Simulation summary

C₁₀H₁₁BrO (space group P2₁, monoclinic); r²SCAN+rVV10 shifted to the HSE06 gap; n_∞ 1.76; optical dielectric constant 3.09; refractive index at 589 nm 1.79; zero-frequency electronic birefringence Δn(0) 0.063; birefringence at a wavelength of 589 nm 0.071; reciprocal dispersive power 30
Cd₂SbBr (space group I4̄2d, tetragonal); r²SCAN+rVV10 shifted to the HSE06 gap; n_∞ 2.68; optical dielectric constant 7.19; refractive index at 589 nm 3.04; zero-frequency electronic birefringence Δn(0) 0.212; birefringence at a wavelength of 589 nm 0.362; photon energy hν at the 1 per micron onset of direct absorption 1.35 eV
FrCuBr₃ (space group I4/mmm, tetragonal); r²SCAN+rVV10 shifted to the HSE06 gap; n_∞ 4.58; optical dielectric constant 21.0; refractive index at 589 nm 1.16; zero-frequency electronic birefringence Δn(0) 3.200; birefringence at a wavelength of 589 nm 1.079; photon energy hν at the 1 per micron onset of direct absorption 0.49 eV
K₃Mg₂AsO₆ (space group C2/m, monoclinic); r²SCAN shifted to the HSE06 gap; n_∞ 1.75; optical dielectric constant 3.07; refractive index at 589 nm 1.77; zero-frequency electronic birefringence Δn(0) 0.009; birefringence at a wavelength of 589 nm 0.009; reciprocal dispersive power 49
PdTeCl₂ (space group P1̄, triclinic); r²SCAN+rVV10 shifted to the HSE06 gap; n_∞ 3.00; optical dielectric constant 8.99; refractive index at 589 nm 4.00; zero-frequency electronic birefringence Δn(0) 0.375; birefringence at a wavelength of 589 nm 0.703; photon energy hν at the 1 per micron onset of direct absorption 1.96 eV
AsPS₃ (space group Ima2, orthorhombic); r²SCAN+rVV10 shifted to the HSE06 gap; n_∞ 2.37; optical dielectric constant 5.64; refractive index at 589 nm 2.55; zero-frequency electronic birefringence Δn(0) 0.255; birefringence at a wavelength of 589 nm 0.260; photon energy hν at the 1 per micron onset of direct absorption 2.78 eV
Na4TcN3 (space group Cc); r²SCAN shifted to the HSE06 gap; n_∞ 2.09; optical dielectric constant 4.37; refractive index at 589 nm 2.20; zero-frequency electronic birefringence Δn(0) 0.220; birefringence at a wavelength of 589 nm 0.230; reciprocal dispersive power 12
Ba4BiPBr2 (space group P2/m); r²SCAN shifted to the HSE06 gap+SOC; n_∞ 2.52; optical dielectric constant 6.37; refractive index at 589 nm 2.71; zero-frequency electronic birefringence Δn(0) 0.079; birefringence at a wavelength of 589 nm 0.204; photon energy hν at the 1 per micron onset of direct absorption 1.09 eV
Li₃CoGa₃O₈ (space group R3̄m, rhombohedral); r²SCAN+U shifted to the HSE06 gap; n_∞ 2.03; optical dielectric constant 4.12; refractive index at 589 nm 2.11; zero-frequency electronic birefringence Δn(0) 0.159; birefringence at a wavelength of 589 nm 0.188; reciprocal dispersive power 16
K₂PbCu(NO₂)₆ (potassium lead hexanitrocuprate(II)) (space group Fmmm, orthorhombic); r²SCAN shifted to the HSE06 gap; n_∞ 1.81; optical dielectric constant 3.27; refractive index at 589 nm 1.92; zero-frequency electronic birefringence Δn(0) 0.119; birefringence at a wavelength of 589 nm 0.226; photon energy hν at the 1 per micron onset of direct absorption 2.31 eV [measured: K2PbCu(NO2)6 (Fm-3): refractive index = 1.8 (at 589 nm)]
PaVO₅ (space group C2/c, monoclinic); r²SCAN shifted to the HSE06 gap; n_∞ 2.00; optical dielectric constant 3.99; refractive index at 589 nm 2.06; zero-frequency electronic birefringence Δn(0) 0.085; birefringence at a wavelength of 589 nm 0.091; reciprocal dispersive power 22
MoF₃ (molybdenum trifluoride) (space group R3̄c, rhombohedral); r²SCAN+U shifted to the HSE06 gap; n_∞ 1.64; optical dielectric constant 2.70; refractive index at 589 nm 1.67; zero-frequency electronic birefringence Δn(0) 0.021; birefringence at a wavelength of 589 nm 0.024; reciprocal dispersive power 37